Formula & Symmetry & System & Method & Remark & Result \\
\hline
ordered Mg0.25Zn0.75O & Pm-3m, no. 221 & - & r2SCAN meta-GGA & - & E_form -1.90 eV atom⁻¹ \\
LaCo4B4 & P42/n & (310) surface, no spin & r2SCAN meta-GGA & - & WF 4.00 eV \\
WNiCu2S6 & P1, no. 1 & - & r2SCAN+rVV10 & - & cell volume per atom 20.7 Å3/atom \\
Y6O6Te2ClF & R3m & - & r2SCAN+rVV10 & - & E_form -3.44 eV atom⁻¹ \\
NiAs-type SnIr & P6_3/mmc, no. 194 & - & the RPA on formation and cohesion (on r2SCAN's orbitals) & - & RPA atomization energy per atom 5.58 eV atom⁻¹ \\
SnAl2Si2 & P2, no. 3 & - & r2SCAN meta-GGA & - & magnetization M 0.00 μB per atom \\
Bi6Sr4O19 & I23, no. 197 & (321) facet & r2SCAN+rVV10 & may be polar & specific surface energy 1.04 J m⁻² \\
Al9Mn2 & C2/m, no. 12 & - & r2SCAN meta-GGA & - & K_0 87 GPa \\
AlPtMg & P6_3/mmc, no. 194 & - & r2SCAN meta-GGA & - & density ρ 8.57 g/cm3; energy relative to competing phases 68 meV atom⁻¹; cohesive energy E_c 4.51 eV atom⁻¹; N(E_F) 0.30 per eV per atom \\
Sn3Sc2N4 & P-3m1, no. 164 & - & r2SCAN+rVV10 & - & cell volume per atom 15.7 Å3/atom \\
Zn2RhCo & I4/mmm, no. 139 & - & r2SCAN meta-GGA & - & magnetization M 0.00 μB per atom \\
BeGaAsTe & R3m & no spin & HSE06 hybrid DFT & - & E_form -0.31 eV atom⁻¹ \\
ZrErSbO5 & C222_1, no. 20 & no spin & r2SCAN+rVV10 & - & cell volume per atom 13.6 Å3/atom \\
GeV2N4 & Fd-3m, no. 227 & - & DFT (PBEsol) & - & density ρ 5.64 g/cm3; energy relative to competing phases 140 meV atom⁻¹; N(E_F) 0.51 per eV per atom \\
Mn4TiSc & R3m, no. 160 & - & r2SCAN meta-GGA & - & shear modulus of elasticity 70 GPa; Young's modulus (Y) 149 GPa \\
Co2Fe6V3O16(PO4) & C2 & - & r2SCAN+U & - & largest site-resolved magnetic moment 3.93 Bohr magnetons; μ_0M_s 0.00 T; energy change from FM to the most stable non-FM ordering -73 meV per magnetic atom \\
AgCaSe2 & P2_1/c, no. 14 & - & r2SCAN meta-GGA & - & density ρ 5.50 g/cm3; energy relative to competing phases 106 meV atom⁻¹; cohesive energy E_c 3.61 eV atom⁻¹ \\
VNbSrNaO6 & Fdd2, no. 43 & - & r2SCAN meta-GGA & - & density ρ 4.90 g/cm3; cohesive energy E_c 5.97 eV atom⁻¹ \\
AgCsI2 & Cmc2_1, no. 36 & - & HSE06 hybrid DFT & - & computed VBM–CBM gap 3.45 eV \\
alpha-zinc pyrovanadate & - & - & HSE06 hybrid DFT & - & computed VBM–CBM gap 4.04 eV \\
Mn6SiB2 & P-6, no. 174 & - & r2SCAN meta-GGA & - & cell volume per atom 10.4 Å3/atom \\
V4FeNi3Te8 & Pm, no. 6 & - & r2SCAN+rVV10 & - & E_form -0.38 eV atom⁻¹ \\
Ga2Fe2Ge & P3m1, no. 156 & - & the learned potential PET-OMATPES, at its own relaxed structure and not DFT's & - & equilibrium volume predicted by a machine-learned interatomic potential 14.94 Å3/atom; MLIP formation energy (MLIP-relaxed structures) -0.014 eV atom⁻¹; MLIP energy above competing phases (MLIP-relaxed structures) 82 meV atom⁻¹ \\
Al5BiP4 & Pna21 & - & r2SCAN+rVV10 & - & E_form -0.53 eV atom⁻¹ \\